Simulation summary

| compound | space group | case | functional | remark | result |
|---|---|---|---|---|---|
| Ga6AuLa | P4/mmm | (100) biaxial strain, ε_∥ = +2%, ε_⊥ = 0 | DFT-PBEsol | - | lowest optical phonon frequency at Γ (imaginary shown as negative) 45.95 cm^-1 |
| Cd2BeSe3 | P3m1 | - | DFT-r2SCAN | - | electron effective mass m* 0.14 m₀ |
| Ni5In | P-62m | - | DFT-r2SCAN | doubtful; without LO-TO splitting | maximum zone-center phonon frequency (no LO-TO splitting) 268 cm^-1 |
| MoRbSeO6 | P312 | - | AM05+U | - | electronic density of states near the Fermi level (within about 0.2 eV) 0.194 states/eV per atom |